| compound | symmetry | system | experiment | method | remark | result |
|---|---|---|---|---|---|---|
| (11-20) PbSnO2 surface | R3m | 5.7 Å film | - | HSE06@PBE | - | calculated band gap 1.72 eV |
| (100) o-hafnium(IV) oxide surface | Pca21 | 10.5 Å film | HfO2 (phase not stated): electron affinity 2.5 eV | HSE03 | - | electron affinity 2.65 eV |
| (010) Fe6Co5Ni surface | Cmmm | 17.8 Å film | - | r²SCAN | - | surface energy 2.56 J/m² |
| ScIn3O6 | R3 | - | - | GGA-PBEsol | - | elastic constant C13 117.0 GPa; elastic constant C33 219.2 GPa; elastic constant C44 65.68 GPa |
| TiIrBr6 | C2/c | - | - | vdW-DF-cx | - | volume 26.3 Å³ per atom |
| SnGe2Te3 | Cm | - | - | DFT-LDA | - | volume 27.7 Å³ per atom |
| ordered In0.5Ga0.5As0.5Sb0.5 | R3m | Sn replacing As, 1 in 7 | - | DFT-LDA | - | lattice constant a 4.257 Å; lattice constant c 21.42 Å; mean distance from the doped site to its 4 nearest neighbours 2.657 Å; change in volume per atom 0.702 % |
| ordered Sc0.6In0.2Ga0.2N | Cm | - | - | HSE | doubtful: it includes the strain energy of another functional's geometry | energy of mixing from Sc3In2N5 and Sc3Ga2N5 in the C2/m structure 13.34 meV/atom |
| In6Se5S | Cm | - | - | SevenNet-l3i5+D3(BJ) (machine-learned potential) | - | shear modulus (Hill average) 12.58 GPa; Young's modulus (Hill average) 31.60 GPa; Poisson's ratio (Hill average) 0.256 |
| (100) ordered InP0.6As0.4 surface | I-4m2 | 8.6 Å film | - | WC | - | ionization energy 4.97 eV |
| MgAl2H8 | P-3m1 | sheet, 2 layers | - | HSEsol | - | calculated band gap 5.70 eV |
| TiSnSe4 | P2/m | Bi replacing Se (next to 1 Sn and 2 Ti), 1 in 16 | - | r²SCAN | - | density of states within about 0.4 eV of the Fermi level 0.253 states/eV per atom |
| TaSiC2 | P63mc | Al replacing Si, 1 in 8 | - | GGA-PBE | - | lattice constant a 3.241 Å; lattice constant c 11.06 Å; mean distance from the doped site to its 4 nearest neighbours 2.043 Å; change in volume per atom 0.850 % |
| ordered Sn0.125Ge0.625Si0.25 | P3m1 | As replacing Si (site 2 of 2), 1 in 8 | - | DFT-LDA | - | substitution energy 0.32 eV |
| BiSbSeTe2 | - | sheet | - | GGA-PBEsol | - | ionization energy 5.12 eV |
| β-molybdenum digermanide | I4/mmm | W replacing Mo, 1 in 9 | - | GGA-PBE | - | substitution energy 0.64 eV |